When Ru on Al's site in alpha-AlF3 [R-3c] is calculated with DD-RSH-CAM, the distance from the Ru atom to its nearest neighbour, F (charge -1) is 2.01 Å, the displacement of the Ru atom from the lattice site (charge -1) is 0.01 Å, the distance from the Ru atom to its nearest neighbour, F (charge -2) is 2.23 Å and the displacement of the Ru atom from the lattice site (charge -2) is 0.00 Å.

We ran HSE06 hybrid DFT on interstitial Ru in CaF2 [Fm-3m] and found that its distance from the Ru atom to its nearest neighbour, F (charge +4) is 2.01 Å, its distance from the Ru atom to its nearest neighbour, F (charge +3) is 2.02 Å, its distance from the Ru atom to its nearest neighbour, F (charge +2) is 2.08 Å, its distance from the Ru atom to its nearest neighbour, F (charge +1) is 2.36 Å, its distance from the Ru atom to its nearest neighbour, F (charge 0) is 2.39 Å and its distance from the Ru atom to its nearest neighbour, F (charge -1) is 2.06 Å.